Simulation summary

Calculations on O3 on partially silylated alpha-cristobalite SiO2(101) with 2.4 OSiMe3 and 2.4 OH per nm² (0.61 intact molecules per nm²) with rev-vdW-DF2//r²SCAN+rVV10 (remark: not checked against measurements; one of several forms of this termination; at best metastable, as a reacted form is lower in r2SCAN+rVV10) yield an adsorption energy (negative if bound) of -0.33 eV.
Calculations on SiH3OH on Si-terminated Mo5Si3(110) with optB88-vdW//rev-vdW-DF2 (remark: the same calculation in rev-vdW-DF2 missed its lab check) yield an adsorption energy (negative if bound) of -1.24 eV and a formation energy (against H2O(g), SiH4(g) and H2(g)) of -1.93 eV.
With vdW-DF2, we obtain for HBr on the TiN(111) surface passivated by a complete layer of NH where the next N layer would be (1.08 intact molecules per nm²) (remark: not checked against measurements; an idealized termination; at best metastable, as a reacted form is lower in r2SCAN+rVV10) an adsorption energy (negative if bound) of -0.26 eV.
With r²SCAN+rVV10, we obtain for Hf(NMe2)4 adsorbed on bare Rh(111) (coverage 1.01 per nm², intact) (remark: this method missed its lab check) an adsorption energy (negative if bound) of -4.11 eV.
Calculations on F(ads) on Ru(0001) predosed with O to 9.8 atoms per nm² (in-plane cell area 1.02 nm²) with optB88-vdW//rev-vdW-DF2 (remark: the same calculation in rev-vdW-DF2 missed its lab check on clean surfaces) yield an adsorption energy (negative if bound) of -3.90 eV and a change in adsorption energy from the clean surface (positive if weaker) of 0.35 eV.
With rev-vdW-DF2//r²SCAN+rVV10, we obtain for WOCl4 adsorbate on a substrate-free MoS2 monolayer (0.72 intact molecules per nm²) (remark: not checked against measurements) an adsorption energy (negative if bound) of -0.50 eV.
With r²SCAN+rVV10//rev-vdW-DF2, we obtain for AlH3 adsorbed on Al/Ni-terminated NiAl(110) (remark: the same calculation in rev-vdW-DF2 missed its lab check) an adsorption energy (negative if bound) of -2.52 eV and a formation energy (against Al(s) and H2(g)) of -0.97 eV.
With rev-vdW-DF2//r²SCAN+rVV10, we obtain for SiH2Cl2 adsorbed on Si0.5Ge0.5(100), with OH on each dimer's Si and H on its Ge, on alternate sides of the row (coverage 0.82 per nm², intact) (remark: not checked against measurements; one random arrangement of the alloy) an adsorption energy (negative if bound) of -0.47 eV.
Calculations on GaMe3 adsorbed on amorphous Si3N4 with 4.3 NH2 and 4.3 NH per nm² (0.86 intact molecules per nm²) with RPBE-D3//r²SCAN+rVV10 (remark: not checked against measurements; one small patch, and a learned potential made the glass; the surface is metastable, as it has a lower form) yield an adsorption energy (negative if bound) of -1.10 eV.
With optB88-vdW//rev-vdW-DF2, we obtain for SiF2 adsorbed on Ru/Si-terminated CsCl-type RuSi(110) (remark: the same calculation in rev-vdW-DF2 missed its lab check) an adsorption energy (negative if bound) of -2.26 eV and a formation energy (against HF(g), SiH4(g) and H2(g)) of -3.46 eV.
Calculations on HfCl4 adsorbed on Si(110), with one H on each top Si atom (coverage 0.80 per nm², intact) with rev-vdW-DF2//r²SCAN+rVV10 (remark: not checked against measurements) yield an adsorption energy (negative if bound) of -0.35 eV.
Calculations on adsorbed CH2F2 on a bare monoclinic ZrO2 (-111) surface (0.75 intact molecules per nm²) with rev-vdW-DF2//r²SCAN+rVV10 (remark: not checked against measurements) yield an adsorption energy (negative if bound) of -0.64 eV.
Calculations on AlEt3 adsorbed on AlN(0001), with NH2 on three in four of the top Al atoms and NH3 on the rest (1.00 intact molecules per nm²) with RPBE-D3//r²SCAN+rVV10 (remark: not checked against measurements; the slab has an unscreened polarization field; counts from the monomer, though the vapour can be largely dimers) yield an adsorption energy (negative if bound) of -1.15 eV.
Calculations on atomic O adsorbed on bare tetragonal SrTiO3(001), TiO2-ended (adsorbate surface density 0.83 × 10¹⁸ m⁻²) with RPBE-D3//r²SCAN+rVV10 (remark: not checked against measurements; the real surface's reconstruction is left out) yield an adsorption energy (negative if bound) of -2.50 eV and an adsorption energy (against half a free O2 molecule) of 0.40 eV.
With r²SCAN+rVV10, we obtain for trisilylamine adsorbed on amorphous HfO2 with 6.7 OH per nm² (0.84 intact molecules per nm²) (remark: not checked against measurements; one small patch, and a learned potential made the glass) an adsorption energy (negative if bound) of -0.83 eV.
Calculations on CH2NH on the mixed cobalt/silicon-terminated CoSi2 (110) surface with RPBE//rev-vdW-DF2 (remark: the same calculation in rev-vdW-DF2 missed its lab check) yield an adsorption energy (negative if bound) of -1.32 eV and a formation energy (against CH4(g), NH3(g) and H2(g)) of 1.14 eV.
With r²SCAN+rVV10, we obtain for MoCl5 adsorbate on a clean NiSi(010) substrate, space group Pnma (No. 62, standard setting), b shortest (0.89 intact molecules per nm²) (remark: not checked against measurements; partly dissociated, with a bond stretched by over 18%; the thin slab distorts; the surface is metastable, as it has a lower form; at best metastable, as a reacted form is lower in r2SCAN+rVV10) an adsorption energy (negative if bound) of -4.59 eV.
With ωB97M-V//r²SCAN+rVV10, we obtain for AlMe2Cl adsorbed on bare α-Al2O3(1-102) (coverage 0.82 per nm², intact) (remark: not checked against measurements; counts from the monomer, though the vapour can be largely dimers) an adsorption energy (negative if bound) of -3.11 eV.
With r²SCAN+rVV10//rev-vdW-DF2, we obtain for CH3NH2 on Si-terminated Mo3Si(110) (remark: the same calculation in rev-vdW-DF2 missed its lab check) an adsorption energy (negative if bound) of -1.37 eV and a formation energy (against CH4(g), NH3(g) and H2(g)) of -0.22 eV.
Calculations on atomic Br/Cu(111), clean surface (adsorbate surface density 1.14 × 10¹⁸ m⁻²) with vdW-DF2 (remark: the same calculation in r2SCAN+rVV10 missed its lab check) yield an adsorption energy (negative if bound) of -2.62 eV and an adsorption energy (against half a free Br2 molecule) of -1.57 eV.
With optB88-vdW//rev-vdW-DF2, we obtain for MoOCl4 adsorbed on Mo(110) precovered with 10.7 H per nm² (1.12 nm² cell) (remark: the same calculation in rev-vdW-DF2 missed its lab check on clean surfaces; an adsorbed state may be short-lived; it may split as it lands) an adsorption energy (negative if bound) of -4.37 eV and a change in adsorption energy from the clean surface (positive if weaker) of 1.61 eV.
Calculations on RuCp2 adsorbed on hydroxylated anatase TiO2(001), with 4.7 terminal OH per nm² (0.78 intact molecules per nm²) with RPA@PBEsol//r²SCAN+rVV10 (remark: not checked against measurements; the real surface's reconstruction is left out) yield an adsorption energy (negative if bound) of -0.63 eV.
With r²SCAN+rVV10//rev-vdW-DF2, we obtain for MoF3/MoSi2(10-11) (hexagonal phase, Si termination) (remark: the same calculation in rev-vdW-DF2 missed its lab check; the surface itself rearranges; a bond is so stretched that an adsorbate may be little more than its pieces; some starts fell apart, so it may be short-lived) an adsorption energy (negative if bound) of -3.80 eV and a formation energy (against Mo(s), HF(g) and H2(g)) of -2.66 eV.
With RPBE-D3//r²SCAN+rVV10, we obtain for H2O adsorbed on bare MgO(100) (coverage 0.71 per nm², intact) an adsorption energy (negative if bound) of -0.56 eV.
With r²SCAN+rVV10, we obtain for (3-dimethylaminopropyl)dimethylindium adsorbed on bare amorphous InGaZnO4 (0.86 intact molecules per nm²) (remark: not checked against measurements; partly dissociated, with a bond stretched by over 18%; one small patch, and a learned potential made the glass; at best metastable, as a reacted form is lower in r2SCAN+rVV10) an adsorption energy (negative if bound) of -2.10 eV.
Calculations on SiF(CH3)3 adsorbed on Ir(111) with RPBE//rev-vdW-DF2 (remark: the same calculation in rev-vdW-DF2 missed its lab check) yield an adsorption energy (negative if bound) of 0.32 eV and a formation energy (against CH4(g), SiH4(g), HF(g) and H2(g)) of 0.06 eV.
With HSE06-D3//r²SCAN+rVV10, we obtain for SiF4 adsorbed on hydroxylated rutile SnO2(110), with 4.7 terminal OH and 4.7 bridging OH per nm² (0.78 intact molecules per nm²) (remark: not checked against measurements; depends on the slab's thickness) an adsorption energy (negative if bound) of -0.49 eV.
With rev-vdW-DF2, we obtain for SiI4 on Si-terminated NbSi2(10-12) (remark: this method missed its lab check; some starts fell apart, so it may be short-lived) an adsorption energy (negative if bound) of -0.94 eV and a formation energy (against HI(g), SiH4(g) and H2(g)) of -3.61 eV.
With RPBE-D3//r²SCAN+rVV10, we obtain for adsorbed SiH2Cl2 on a fluorinated wz-ZnO (10-10) surface carrying 11.9 F atoms per nm² (0.75 intact molecules per nm²) (remark: not checked against measurements; the surface is metastable, as it has a lower form; at best metastable, as a reacted form is lower in r2SCAN+rVV10) an adsorption energy (negative if bound) of -0.33 eV.
With optB88-vdW//rev-vdW-DF2, we obtain for SiH3I on the mixed silicon/titanium-terminated Ti5Si3 (0001) surface (remark: the same calculation in rev-vdW-DF2 missed its lab check; the program warned about an electronic state; an adsorbate has partly split) an adsorption energy (negative if bound) of -2.79 eV and a formation energy (against SiH4(g), HI(g) and H2(g)) of -3.46 eV.
With ωB97M-V//r²SCAN+rVV10, we obtain for adsorbed SiCl4 on clean GaP(110) (0.80 intact molecules per nm²) (remark: the same calculation in r2SCAN+rVV10 missed its lab check; at best metastable, as a reacted form is lower in r2SCAN+rVV10) an adsorption energy (negative if bound) of -0.61 eV.
Calculations on CF2 on H-terminated diamond(100)-(2×1), one H per dimer atom (0.99 intact molecules per nm²) with HSE06-D3//r²SCAN+rVV10 (remark: not checked against measurements) yield an adsorption energy (negative if bound) of -0.13 eV.